Computed values

PBEsol on HSE06 geometries predicts that a N-for-O substitution neighboring a La vacancy in A-lanthanum(III) oxide (charge +1, spin 1/2, on the O site with 4 La at a mean 2.39 Å, about C1 symmetry, nucleus: La with 6 O at 2.34 to 2.56 Å and 1 N at 3.26 Å, 3.26 Å from the atom with the most spin) (remark: the isotropic part lacks core polarization) has an isotropic part of the ¹³⁹La hyperfine tensor of -2.12 MHz and a b(¹³⁹La) (A∥ = a_iso + 2b) of 1.22 MHz.